Crystal; Space group; System; measured; Theory; Remark; Result
chalcopyrite zinc tin antimonide; -; phosphorus substituting for zinc, 1 in every 8 substituted; -; vdW-DF2; -; calculated energy gap between occupied and unoccupied states 0.000 eV
BaIrSbO6; P312; -; -; mBEEF; -; maximum spin magnetic moment on a single atom 1.144 μ_B
monoclinic calcium tin selenide CaSn2Se3; C2/m, no. 12; -; -; r²SCAN; -; "calculated maximum bandgap in the neighbourhood of the Fermi energy 0.636 eV; calculated energy gap between occupied and unoccupied states 0.636 eV"
hexagonal intermetallic UPdSn; P63/mmc, no. 194; (10-10) surface plane, 12.8 Å thick; -; PBEsol+D3(BJ); doubtful: it includes the strain energy of another functional's geometry; surface energy σ 2.16 J/m²
rhombohedral intermetallic Sc3Rh4Cu; R-3m, no. 166; (10-10) surface plane, 6.4 Å thick; -; HSE12; -; work function φ 3.81 eV
Co3Ga2Al2; R-3m; (0001) surface, 6.4 Å film; -; LDA; -; DOS within ~0.2 eV of E_F 0.668 states/eV per atom
velikite (Cu2HgSnS4); -; zinc substituting for mercury, 1 in every 4 substituted; -; r²SCAN; -; "lattice parameter a 5.541 angstrom; unit-cell parameter c 10.92 angstrom; average distance from the dopant site to its 4 nearest neighbors 2.380 angstrom; relative change in volume per atom -1.819 %"
tetragonal intermetallic TiTaCu; P4/nmm, no. 129; (100) surface plane, 9.5 Å thick; -; HSE; -; work function φ 3.50 eV
perovskite lanthanum yttrium oxide; -; (001) surface plane, 8.8 Å thick; -; HISS; -; ionisation energy 6.57 eV
L12 Ni3Ge; Pm-3m; -; -; TPSS; -; DOS within ~0.4 eV of E_F 0.670 states/eV per atom
rhombohedral indium(III) sulfide (In2S3); R-3c, no. 167; (11-20) surface plane, 13.1 Å thick; bulk In2S3 (β, I41/amd): smallest direct gap 2.03 eV (300 K, optical); HSE; -; calculated minimum direct energy gap 1.394 eV
cubic sodium lithium rhodium hydride Na2LiRhH6; Fm-3m, no. 225; (110) surface plane, 10.2 Å thick; -; WC; -; calculated minimum direct energy gap 2.784 eV
LaY2Cu; P4/mmm; (110) surface, 4.9 Å film; -; GGA-PBEsol; -; surface energy σ 0.93 J/m²
cubic radium zirconium tin oxide Ra2ZrSnO6; Fm-3m, no. 225; neutral zirconium-site vacancy, 40-atom supercell; -; rev-vdW-DF2; doubtful: the moment doesn't fit the electron count, so bands are partly filled on this k-mesh; "total magnetic moment per cell 1.794 μ_B; maximum spin magnetic moment on a single atom 0.097 μ_B"
monoclinic indium aluminum selenide In3AlSe6; Cm, no. 8; mercury substituting for indium (4-fold site), 1 in every 12 substituted; -; r²SCAN+rVV10; doubtful: it includes the strain energy of another functional's geometry; substitutional energy 2.05 eV
trigonal Hf4ZrSe6Te4; P3m1, no. 156; neutral oxygen at an interstitial site, 45-atom supercell; -; r²SCAN+D3(BJ); -; DOS within ~0.4 eV of E_F 0.163 states/eV per atom
rhombohedral In5NAs3Sb; R3m, no. 160; -; -; HSE; -; DOS within ~0.2 eV of E_F 0.073 states/eV per atom
monoclinic intermetallic Ca3Au2Zn9; C2/m, no. 12; neutral gold antisite on the calcium site (next to 2 Au and 14 Zn), 28-atom supercell; -; HISS; -; DOS within ~0.4 eV of E_F 0.298 states/eV per atom
Ga2Al2P3As; P1; neutral Ga-on-P antisite (site 6 of 6), 32-atom cell; -; mTASK; doubtful: the moment doesn't fit the electron count, so bands are partly filled on this k-mesh; "calculated maximum bandgap in the neighbourhood of the Fermi energy 1.105 eV; calculated energy gap between occupied and unoccupied states 0.000 eV"
LaOH; F-43m; -; -; LDA; -; "calculated maximum bandgap in the neighbourhood of the Fermi energy 3.350 eV; calculated energy gap between occupied and unoccupied states 3.350 eV"
YGa5Al; P4/mmm; neutral Ga-on-Y antisite, 28-atom cell, from the pure elements; -; HSE; doubtful: it includes the strain energy of another functional's geometry; E_f 2.64 eV
trigonal Hf3TiSe4Te4; P3m1, no. 156; bismuth substituting for selenium (site 3 of 4), 1 in every 12 substituted; -; optB88-vdW; -; DOS within ~0.4 eV of E_F 0.401 states/eV per atom
rhombohedral strontium manganese fluoride SrMnF6; R-3m, no. 166; -; -; PBEsol+U; -; bulk modulus K 67 GPa
trigonal rhodium zinc antimonide Rh3Zn2Sb; P-3m1, no. 164; (11-20) surface plane, 6.5 Å thick; -; HSE; -; DOS within ~0.2 eV of E_F 0.353 states/eV per atom
Mg2LaInSi; I4mm; (100) surface, 6.6 Å film; -; AM05; doubtful: it includes the strain energy of another functional's geometry; surface energy σ 1.14 J/m²
monoclinic SrBiO2Br; P21/m, no. 11; titanium substituting for bismuth, 1 in every 6 substituted; -; r²SCAN; -; substitutional energy -3.30 eV
tetragonal intermetallic WPt14Pd; P4/mmm, no. 123; neutral tungsten antisite on the platinum site (site 2 of 5), 32 atoms per supercell, pure elements as reference; -; PET-OMat-S (machine-learned potential); -; E_f -0.20 eV
manganese aluminum germanide MnAl2Ge; -; (001)-oriented film, thickness: approx. 8 Å, indexing: ordered cell, substitution: In for outermost Al; -; GGA-PBEsol; -; "mean nearest-neighbor separation 2.585 angstrom; height difference Δz between the highest and lowest atoms 8.203 angstrom; nearest-neighbor distance between a substituted site and the rest of the film 3.012 angstrom"
hexagonal tantalum gold carbide Ta4AuC3; P63/mmc, no. 194; -; -; PET-OMAD-S (machine-learned potential); -; bulk modulus K 248 GPa
trigonal barium niobium titanium oxide Ba3Nb2TiO9; P-3m1, no. 164; neutral titanium antisite on the niobium site, 30-atom supercell; -; r²SCAN; -; DOS within ~0.4 eV of E_F 0.242 states/eV per atom
Na6CrFeSi2C2O14; Pm; -; -; GGA-PBEsol; not the ground state; formation energy -2.01 eV atom⁻¹
Sr4Cu2O4BrClI2; Amm2; -; -; r²SCAN; -; "DOS within ~0.4 eV of E_F 0.139 states/eV per atom; energy relative to the composition-weighted average of Sr2CuO2ClI and Sr2CuO2BrI in their I4mm forms 1.235 meV per atom"